{"compound": "RhPt2Sn2 intermetallic", "space_group": "P-3m1", "system": "on the lattice of RhPt2Ga2", "method": "AM05", "calculated bandgap energy [eV]": 0.00}
{"compound": "LaAlF6 (lanthanum aluminum fluoride)", "space_group": "Fm-3m", "method": "GGA-PBEsol", "static ε_r": 5.8}